Relaxed structures from a DFT study of the reaction N-Ta(NH2)2(NMe2)2* + NH3 → N-Ta(NH2)3(NMe2)* + HNMe2 (co-reactant's ligand exchange; following N-H* + Ta(NMe2)5 → N-Ta(NMe2)4* + HNMe2 and then N-Ta(NMe2)4* + NH3 → N-Ta(NH2)(NMe2)3* + HNMe2 and then N-Ta(NH2)(NMe2)3* + NH3 → N-Ta(NH2)2(NMe2)2* + HNMe2; the grafted Ta is bonded to one NH of the surface) on β-Si3N4(0001) with 6.0 NH2 and 6.0 NH per nm²

They can include metastable forms, forms that only their symmetry keeps from distorting, and reference structures, such as a clean host or a free molecule. Many lattices were held, and may come from another functional. Learned potentials proposed many of the starting structures, and made any amorphous part.

A slab (2 C, 56 H, 73 N, 45 Si and 1 Ta atoms), relaxed in r2SCAN+rVV10 with the first 60 atoms held:
177
Lattice="13.1581 0 0 -6.5791 11.3953 0 0 0 27.5" pbc="T T F"
H 10.907 0.976 6
H 6.859 1.361 6
H 1.971 1.461 6
H 4.328 4.775 6
H 0.28 5.159 6
H 8.55 5.26 6
H -2.251 8.573 6
H 6.859 8.958 6
H 1.971 9.058 6
H 4.546 1.866 6.36
H -0.657 2.727 6.36
H 9.268 3.005 6.359
H -2.033 5.664 6.36
H 5.922 6.525 6.36
H 2.69 6.803 6.359
H 4.546 9.463 6.36
H -0.657 10.323 6.36
H -3.89 10.602 6.359
N 8.772 0 7.197
Si 10.487 0.212 7.197
Si 7.731 1.378 7.197
Si 1.52 2.207 7.197
N -0.203 2.392 7.197
N 4.609 2.426 7.197
N 8.752 2.779 7.197
N 2.193 3.798 7.197
Si 3.908 4.011 7.197
Si 1.152 5.177 7.197
Si 8.099 6.006 7.197
N -1.97 6.225 7.197
N 6.376 6.19 7.197
N 2.173 6.577 7.197
N -4.386 7.597 7.197
Si -2.672 7.809 7.197
Si 7.731 8.975 7.197
Si 1.52 9.804 7.197
N -0.203 9.989 7.197
N 4.609 10.023 7.197
N -4.406 10.375 7.197
N 4.386 0 8.649
N 10.985 1.02 8.649
N 1.97 1.372 8.649
N 6.782 1.406 8.649
Si 5.059 1.591 8.649
Si -1.152 2.42 8.649
Si 9.251 3.586 8.649
N -2.193 3.798 8.649
N 4.406 4.818 8.649
N 0.203 5.205 8.649
N 8.549 5.171 8.649
Si -1.52 5.39 8.649
Si 5.427 6.218 8.649
Si 2.672 7.384 8.649
N 4.386 7.597 8.649
N -2.173 8.617 8.649
N 1.97 8.969 8.649
N 6.782 9.003 8.649
Si 5.059 9.188 8.649
Si -1.152 10.017 8.649
Si -3.908 11.183 8.649
N 8.772 -0.001 10.127
Si 10.493 0.201 10.102
Si 7.739 1.39 10.101
Si 1.505 2.208 10.102
N -0.219 2.393 10.095
N 4.616 2.413 10.094
N 8.76 2.792 10.095
N 2.193 3.799 10.131
Si 3.914 3.998 10.101
Si 1.158 5.189 10.102
Si 8.086 6.007 10.101
N -1.961 6.212 10.095
N 6.36 6.19 10.094
N 2.183 6.589 10.095
N -4.387 7.598 10.129
Si -2.665 7.797 10.102
Si 7.738 8.988 10.101
Si 1.506 9.804 10.101
N -0.218 9.988 10.093
N 4.616 10.009 10.096
N -4.401 10.391 10.094
N 4.384 -0.001 11.642
N 10.993 1.001 11.554
N 1.952 1.378 11.556
N 6.793 1.421 11.553
Si 5.075 1.584 11.553
Si -1.163 2.408 11.559
Si 9.247 3.603 11.556
N -2.192 3.799 11.648
N 4.414 4.798 11.556
N 0.217 5.222 11.558
N 8.533 5.176 11.555
Si -1.505 5.387 11.558
Si 5.42 6.204 11.557
Si 2.671 7.4 11.553
N -2.17 8.6 11.555
N 1.952 8.97 11.556
N 6.794 9.019 11.555
Si 5.076 9.185 11.557
Si -1.166 10.004 11.552
Si -3.913 11.2 11.554
N 4.389 7.595 11.652
N -0.158 2.417 12.941
N 4.571 2.443 12.941
N 8.749 2.73 12.938
N 6.425 6.219 12.939
N -2.013 6.256 12.938
N 2.193 6.517 12.944
N -0.159 10.02 12.927
N 4.562 10.053 12.939
N -4.405 10.328 12.937
Si 10.477 0.234 13.021
Si 7.722 1.366 13.013
Si 1.536 2.208 13.02
Si 3.903 4.013 13.014
Si 1.145 5.157 13.02
Si 8.122 6.011 13.017
Si -2.677 7.829 13.023
Si 7.726 8.965 13.015
Si 1.534 9.822 13.011
N 8.772 0.005 13.155
N 2.197 3.797 13.177
N -4.386 7.601 13.175
H 4.151 1.812 13.625
H 9.511 2.673 13.617
H -0.506 3.078 13.637
H -2.423 5.625 13.628
H 2.988 6.396 13.577
H 6.091 6.906 13.616
H -3.642 10.275 13.614
H -0.521 10.658 13.633
H 4.2 9.425 13.654
H 1.803 7.944 14.239
N 10.877 1.13 14.435
N 2.105 1.379 14.427
N 4.344 4.924 14.414
N 0.15 5.109 14.433
N 8.685 5.181 14.423
N -2.266 8.728 14.436
N 1.98 8.943 14.435
N 6.73 8.895 14.427
N 6.755 1.293 14.452
H 5.324 5.134 14.545
H -0.506 5.874 14.535
H 1.792 0.426 14.557
H 11.848 1.321 14.636
H 6.104 2.057 14.589
H 8.385 4.225 14.559
H 6.081 9.654 14.59
H -1.302 8.914 14.684
H 10.356 0.827 15.253
H 7.347 1.166 15.269
H 2.027 1.915 15.282
H 3.904 4.623 15.274
H 0.682 4.994 15.288
H 8.64 5.715 15.28
H -2.79 8.459 15.258
H 7.232 8.657 15.272
H 3.998 7.465 15.437
H -0.394 10.782 15.927
Ta 1.838 9.341 16.359
C 4.24 7.551 16.497
N -0.06 10.021 16.517
H 5.336 7.594 16.583
N 2.43 11.204 16.93
H 3.908 6.621 16.994
N 3.627 8.726 17.09
H 3.376 11.392 17.238
H 8.378 0.482 17.343
H -0.673 9.934 17.317
N 1.12 7.755 17.362
H 0.135 7.546 17.46
H 1.669 7.151 17.959
C 4.075 8.895 18.453
H 5.168 9.025 18.5
H 3.6 9.764 18.914
H 3.835 8.013 19.074

A slab (2 C, 56 H, 73 N, 45 Si and 1 Ta atoms), relaxed in r2SCAN+rVV10 with the first 60 atoms held:
177
Lattice="13.1581 0 0 -6.5791 11.3953 0 0 0 27.5" pbc="T T F"
H 10.907 0.976 6
H 6.859 1.361 6
H 1.971 1.461 6
H 4.328 4.775 6
H 0.28 5.159 6
H 8.55 5.26 6
H -2.251 8.573 6
H 6.859 8.958 6
H 1.971 9.058 6
H 4.546 1.866 6.36
H -0.657 2.727 6.36
H 9.268 3.005 6.359
H -2.033 5.664 6.36
H 5.922 6.525 6.36
H 2.69 6.803 6.359
H 4.546 9.463 6.36
H -0.657 10.323 6.36
H -3.89 10.602 6.359
N 8.772 0 7.197
Si 10.487 0.212 7.197
Si 7.731 1.378 7.197
Si 1.52 2.207 7.197
N -0.203 2.392 7.197
N 4.609 2.426 7.197
N 8.752 2.779 7.197
N 2.193 3.798 7.197
Si 3.908 4.011 7.197
Si 1.152 5.177 7.197
Si 8.099 6.006 7.197
N -1.97 6.225 7.197
N 6.376 6.19 7.197
N 2.173 6.577 7.197
N -4.386 7.597 7.197
Si -2.672 7.809 7.197
Si 7.731 8.975 7.197
Si 1.52 9.804 7.197
N -0.203 9.989 7.197
N 4.609 10.023 7.197
N -4.406 10.375 7.197
N 4.386 0 8.649
N 10.985 1.02 8.649
N 1.97 1.372 8.649
N 6.782 1.406 8.649
Si 5.059 1.591 8.649
Si -1.152 2.42 8.649
Si 9.251 3.586 8.649
N -2.193 3.798 8.649
N 4.406 4.818 8.649
N 0.203 5.205 8.649
N 8.549 5.171 8.649
Si -1.52 5.39 8.649
Si 5.427 6.218 8.649
Si 2.672 7.384 8.649
N 4.386 7.597 8.649
N -2.173 8.617 8.649
N 1.97 8.969 8.649
N 6.782 9.003 8.649
Si 5.059 9.188 8.649
Si -1.152 10.017 8.649
Si -3.908 11.183 8.649
Si 10.491 0.201 10.104
Si 7.737 1.391 10.107
Si 1.504 2.207 10.102
N -0.22 2.389 10.096
N 4.618 2.413 10.095
N 8.762 2.791 10.091
N 2.193 3.798 10.13
Si 3.914 3.996 10.1
Si 1.16 5.189 10.101
Si 8.085 6.007 10.102
N -1.961 6.213 10.093
N 6.36 6.19 10.094
N 2.183 6.59 10.095
N -4.388 7.598 10.13
Si -2.667 7.797 10.1
Si 7.737 8.989 10.101
Si 1.506 9.804 10.103
N -0.219 9.988 10.093
N 4.616 10.008 10.096
N -4.4 10.391 10.094
N 2.192 11.394 10.131
Si -1.172 10.011 11.546
N 4.383 0.006 11.64
N 10.99 0.996 11.561
N 1.946 1.376 11.557
N 6.8 1.428 11.562
Si 5.085 1.59 11.557
Si -1.166 2.402 11.558
Si 9.251 3.601 11.551
N -2.189 3.797 11.639
N 4.41 4.801 11.555
N 0.218 5.224 11.556
N 8.535 5.176 11.553
Si -1.503 5.382 11.552
Si 5.418 6.205 11.555
Si 2.669 7.401 11.554
N -2.173 8.602 11.553
N 1.942 8.969 11.564
N 6.796 9.021 11.558
Si 5.075 9.184 11.557
Si -3.912 11.203 11.553
N 4.387 7.596 11.652
N -0.162 2.419 12.941
N 4.551 2.448 12.936
N 8.763 2.728 12.924
N -2.016 6.246 12.931
N 6.425 6.22 12.935
N 2.193 6.515 12.946
N -0.173 10.029 12.924
N 4.547 10.047 12.936
N -4.392 10.319 12.935
Si 10.465 0.231 13.03
Si 7.725 1.379 13.046
Si 1.531 2.21 13.019
Si 3.895 4.02 13.013
Si 1.14 5.158 13.019
Si 8.119 6.001 13.02
Si -2.681 7.816 13.01
Si 7.733 8.96 13.015
Si 1.518 9.821 13.021
N 2.19 3.799 13.181
N -4.383 7.595 13.184
N 2.182 11.393 13.176
H 4.12 1.815 13.612
H 9.492 2.712 13.638
H -0.513 3.082 13.633
H -2.418 5.612 13.623
H 2.987 6.396 13.582
H 6.085 6.896 13.62
H 4.183 9.415 13.645
H -3.641 10.29 13.625
H -0.564 10.619 13.652
H 1.788 7.902 14.197
N 10.902 1.105 14.447
N 2.098 1.376 14.426
N 4.333 4.937 14.413
N 0.146 5.104 14.43
N 8.669 5.168 14.428
N -2.194 8.682 14.439
N 1.899 8.902 14.444
N 6.734 8.91 14.423
N 6.837 1.448 14.498
H -1.186 8.734 14.541
H 1.772 0.427 14.557
H 11.883 1.299 14.594
H 6.022 2.04 14.554
H 8.344 4.22 14.573
H 5.317 5.125 14.553
H -0.488 5.877 14.579
H 6.094 9.681 14.564
H 6.801 0.65 15.129
H 10.458 0.726 15.28
H 2.018 1.913 15.28
H 3.891 4.629 15.269
H 0.664 4.905 15.277
H 8.612 5.709 15.281
H -2.593 8.257 15.271
H 7.229 8.685 15.276
H 4.293 8.192 15.45
H -0.931 10.146 16.108
Ta 1.647 9.25 16.361
N -0.012 10.447 16.423
C 4.414 8.069 16.526
H 4.837 7.067 16.698
H 8.731 0.478 16.888
H 5.158 8.807 16.872
N 2.567 10.952 16.964
N 0.436 7.86 17.188
N 3.148 8.222 17.217
H -0.143 11.137 17.154
H 0.756 6.947 17.485
H -0.5 8.03 17.526
H 3.36 10.98 17.592
C 3.278 7.909 18.623
H 3.652 6.883 18.768
H 2.315 8.003 19.127
H 3.995 8.581 19.123

A slab (2 C, 56 H, 73 N, 45 Si and 1 Ta atoms), relaxed in r2SCAN+rVV10 with the first 60 atoms held:
177
Lattice="13.1581 0 0 -6.5791 11.3953 0 0 0 27.5" pbc="T T F"
H 10.907 0.976 6
H 6.859 1.361 6
H 1.971 1.461 6
H 4.328 4.775 6
H 0.28 5.159 6
H 8.55 5.26 6
H -2.251 8.573 6
H 6.859 8.958 6
H 1.971 9.058 6
H 4.546 1.866 6.36
H -0.657 2.727 6.36
H 9.268 3.005 6.359
H -2.033 5.664 6.36
H 5.922 6.525 6.36
H 2.69 6.803 6.359
H 4.546 9.463 6.36
H -0.657 10.323 6.36
H -3.89 10.602 6.359
N 8.772 0 7.197
Si 10.487 0.212 7.197
Si 7.731 1.378 7.197
Si 1.52 2.207 7.197
N -0.203 2.392 7.197
N 4.609 2.426 7.197
N 8.752 2.779 7.197
N 2.193 3.798 7.197
Si 3.908 4.011 7.197
Si 1.152 5.177 7.197
Si 8.099 6.006 7.197
N -1.97 6.225 7.197
N 6.376 6.19 7.197
N 2.173 6.577 7.197
N -4.386 7.597 7.197
Si -2.672 7.809 7.197
Si 7.731 8.975 7.197
Si 1.52 9.804 7.197
N -0.203 9.989 7.197
N 4.609 10.023 7.197
N -4.406 10.375 7.197
N 4.386 0 8.649
N 10.985 1.02 8.649
N 1.97 1.372 8.649
N 6.782 1.406 8.649
Si 5.059 1.591 8.649
Si -1.152 2.42 8.649
Si 9.251 3.586 8.649
N -2.193 3.798 8.649
N 4.406 4.818 8.649
N 0.203 5.205 8.649
N 8.549 5.171 8.649
Si -1.52 5.39 8.649
Si 5.427 6.218 8.649
Si 2.672 7.384 8.649
N 4.386 7.597 8.649
N -2.173 8.617 8.649
N 1.97 8.969 8.649
N 6.782 9.003 8.649
Si 5.059 9.188 8.649
Si -1.152 10.017 8.649
Si -3.908 11.183 8.649
Si 10.491 0.201 10.104
Si 7.737 1.391 10.107
Si 1.503 2.207 10.102
N -0.22 2.389 10.096
N 4.618 2.413 10.095
N 8.762 2.791 10.092
N 2.193 3.798 10.131
Si 3.914 3.996 10.1
Si 1.16 5.188 10.101
Si 8.086 6.006 10.102
N -1.961 6.213 10.093
N 6.36 6.19 10.094
N 2.183 6.589 10.094
N -4.388 7.598 10.131
Si -2.667 7.797 10.099
Si 7.737 8.988 10.101
Si 1.506 9.805 10.103
N -0.219 9.988 10.093
N 4.616 10.009 10.096
N -4.401 10.391 10.094
N 2.192 11.394 10.131
Si -1.172 10.011 11.546
N 4.383 0.006 11.641
N 10.99 0.996 11.561
N 1.945 1.376 11.557
N 6.8 1.427 11.562
Si 5.085 1.59 11.557
Si -1.166 2.403 11.559
Si 9.25 3.601 11.552
N -2.189 3.797 11.64
N 4.41 4.8 11.555
N 0.218 5.224 11.556
N 8.535 5.176 11.554
Si -1.504 5.382 11.552
Si 5.418 6.204 11.555
Si 2.669 7.4 11.552
N 4.387 7.596 11.65
N -2.174 8.602 11.552
N 1.942 8.968 11.562
N 6.796 9.021 11.558
Si 5.074 9.184 11.556
Si -3.912 11.203 11.553
N -0.163 2.419 12.942
N 4.552 2.447 12.937
N 8.762 2.727 12.926
N -2.015 6.248 12.932
N 6.424 6.221 12.936
N 2.195 6.513 12.943
N -0.173 10.027 12.924
N 4.547 10.045 12.935
N -4.393 10.319 12.935
Si 10.464 0.23 13.03
Si 7.724 1.377 13.047
Si 1.53 2.209 13.019
Si 3.895 4.019 13.014
Si 1.141 5.158 13.019
Si 8.119 6.002 13.02
Si -2.681 7.817 13.01
Si 7.732 8.961 13.015
Si 1.517 9.82 13.018
N 2.19 3.798 13.181
N -4.384 7.595 13.183
N 2.182 11.392 13.176
H 4.119 1.815 13.611
H 9.491 2.71 13.64
H -0.513 3.082 13.634
H -2.414 5.615 13.626
H 2.991 6.39 13.577
H 6.086 6.899 13.619
H 4.177 9.414 13.641
H -3.641 10.288 13.624
H -0.563 10.618 13.653
H 1.802 7.894 14.172
N 10.901 1.102 14.449
N 2.097 1.374 14.426
N 4.332 4.938 14.413
N 0.149 5.105 14.432
N 8.67 5.169 14.429
N -2.199 8.686 14.438
N 1.905 8.892 14.432
N 6.733 8.909 14.423
N 6.834 1.44 14.497
H 5.317 5.129 14.547
H -1.191 8.732 14.547
H 1.773 0.425 14.553
H 11.882 1.296 14.595
H 6.019 2.03 14.557
H 8.347 4.221 14.573
H -0.478 5.885 14.586
H 6.09 9.679 14.562
H 6.81 0.646 15.132
H 10.461 0.719 15.282
H 2.013 1.908 15.281
H 3.897 4.624 15.271
H 0.673 4.906 15.275
H 8.612 5.71 15.282
H -2.604 8.264 15.268
H 7.23 8.689 15.277
H 4.31 8.172 15.445
H -0.918 10.146 16.113
Ta 1.637 9.197 16.352
N 0.006 10.43 16.429
C 4.402 8.007 16.519
H 4.837 7.006 16.663
H 5.124 8.741 16.917
H 8.772 0.397 16.951
N 2.593 10.862 16.998
N 0.385 7.815 17.13
N 3.114 8.111 17.181
H -0.113 11.119 17.164
H 0.671 6.877 17.379
H -0.544 8.001 17.48
H 3.393 10.861 17.617
C 3.214 7.724 18.57
H 3.592 6.694 18.666
H 2.239 7.787 19.057
H 3.916 8.372 19.122

A slab (2 C, 56 H, 73 N, 45 Si and 1 Ta atoms), relaxed in r2SCAN+rVV10 with the first 60 atoms held:
177
Lattice="13.1581 0 0 -6.5791 11.3953 0 0 0 27.5" pbc="T T F"
H 10.907 0.976 6
H 6.859 1.361 6
H 1.971 1.461 6
H 4.328 4.775 6
H 0.28 5.159 6
H 8.55 5.26 6
H -2.251 8.573 6
H 6.859 8.958 6
H 1.971 9.058 6
H 4.546 1.866 6.36
H -0.657 2.727 6.36
H 9.268 3.005 6.359
H -2.033 5.664 6.36
H 5.922 6.525 6.36
H 2.69 6.803 6.359
H 4.546 9.463 6.36
H -0.657 10.323 6.36
H -3.89 10.602 6.359
N 8.772 0 7.197
Si 10.487 0.212 7.197
Si 7.731 1.378 7.197
Si 1.52 2.207 7.197
N -0.203 2.392 7.197
N 4.609 2.426 7.197
N 8.752 2.779 7.197
N 2.193 3.798 7.197
Si 3.908 4.011 7.197
Si 1.152 5.177 7.197
Si 8.099 6.006 7.197
N -1.97 6.225 7.197
N 6.376 6.19 7.197
N 2.173 6.577 7.197
N -4.386 7.597 7.197
Si -2.672 7.809 7.197
Si 7.731 8.975 7.197
Si 1.52 9.804 7.197
N -0.203 9.989 7.197
N 4.609 10.023 7.197
N -4.406 10.375 7.197
N 4.386 0 8.649
N 10.985 1.02 8.649
N 1.97 1.372 8.649
N 6.782 1.406 8.649
Si 5.059 1.591 8.649
Si -1.152 2.42 8.649
Si 9.251 3.586 8.649
N -2.193 3.798 8.649
N 4.406 4.818 8.649
N 0.203 5.205 8.649
N 8.549 5.171 8.649
Si -1.52 5.39 8.649
Si 5.427 6.218 8.649
Si 2.672 7.384 8.649
N 4.386 7.597 8.649
N -2.173 8.617 8.649
N 1.97 8.969 8.649
N 6.782 9.003 8.649
Si 5.059 9.188 8.649
Si -1.152 10.017 8.649
Si -3.908 11.183 8.649
N 8.772 -0.001 10.128
Si 10.493 0.201 10.102
Si 7.739 1.39 10.101
Si 1.505 2.208 10.102
N -0.219 2.393 10.095
N 4.616 2.413 10.094
N 8.76 2.793 10.095
N 2.193 3.799 10.131
Si 3.914 3.998 10.101
Si 1.158 5.189 10.102
Si 8.086 6.007 10.101
N -1.962 6.212 10.095
N 6.36 6.19 10.095
N 2.183 6.589 10.095
N -4.386 7.598 10.13
Si -2.665 7.797 10.102
Si 7.738 8.988 10.101
Si 1.506 9.804 10.101
N -0.218 9.988 10.093
N 4.616 10.009 10.096
N -4.401 10.391 10.094
N 4.384 0 11.642
N 10.993 1.001 11.554
N 1.952 1.378 11.556
N 6.793 1.421 11.553
Si 5.075 1.584 11.553
Si -1.163 2.408 11.559
Si 9.247 3.603 11.556
N -2.192 3.799 11.648
N 4.414 4.798 11.556
N 0.217 5.222 11.558
N 8.533 5.176 11.555
Si -1.505 5.387 11.557
Si 5.42 6.204 11.557
Si 2.671 7.4 11.553
N -2.17 8.6 11.555
N 1.952 8.971 11.556
N 6.795 9.018 11.556
Si 5.076 9.185 11.557
Si -1.166 10.005 11.552
Si -3.913 11.201 11.554
N 4.389 7.596 11.653
N -0.158 2.417 12.941
N 4.57 2.444 12.941
N 8.75 2.73 12.938
N 6.425 6.22 12.939
N -2.014 6.255 12.938
N 2.192 6.517 12.944
N -0.159 10.021 12.927
N 4.564 10.053 12.94
N -4.403 10.327 12.937
Si 10.477 0.234 13.021
Si 7.723 1.366 13.013
Si 1.536 2.208 13.02
Si 3.902 4.013 13.014
Si 1.144 5.157 13.02
Si 8.122 6.011 13.017
Si -2.676 7.829 13.023
Si 7.727 8.965 13.015
Si 1.534 9.822 13.011
N 8.773 0.005 13.156
N 2.197 3.797 13.177
N -4.385 7.601 13.176
H 4.149 1.812 13.624
H 9.512 2.671 13.617
H -0.506 3.077 13.638
H -2.425 5.624 13.627
H 2.986 6.399 13.578
H 6.09 6.905 13.618
H -3.64 10.275 13.614
H -0.52 10.662 13.631
H 4.204 9.426 13.656
H 1.793 7.948 14.247
N 10.877 1.131 14.434
N 6.752 1.294 14.449
N 2.105 1.379 14.427
N 4.343 4.923 14.415
N 0.149 5.11 14.432
N 8.685 5.181 14.423
N -2.261 8.727 14.435
N 1.975 8.946 14.439
N 6.732 8.898 14.428
H 5.325 5.129 14.546
H -0.51 5.871 14.532
H 1.792 0.426 14.556
H 11.848 1.321 14.638
H 6.1 2.057 14.584
H 8.386 4.224 14.557
H 6.082 9.656 14.589
H -1.295 8.91 14.676
H 10.35 0.835 15.25
H 7.34 1.164 15.269
H 2.025 1.914 15.282
H 3.906 4.618 15.274
H 0.679 4.994 15.288
H 8.636 5.714 15.281
H -2.777 8.451 15.261
H 7.239 8.667 15.273
H 3.935 7.428 15.458
H -0.403 10.773 15.922
Ta 1.855 9.364 16.361
C 4.241 7.569 16.496
H 5.34 7.608 16.513
N -0.049 10.032 16.524
N 2.435 11.233 16.917
H 3.934 6.67 17.061
N 3.668 8.778 17.061
H 9.96 0.038 17.22
H 8.379 0.504 17.337
H -0.642 9.963 17.34
N 1.166 7.791 17.402
H 0.184 7.573 17.505
H 1.724 7.207 18.011
C 4.196 9.013 18.385
H 5.29 9.137 18.359
H 3.752 9.907 18.829
H 3.99 8.166 19.063
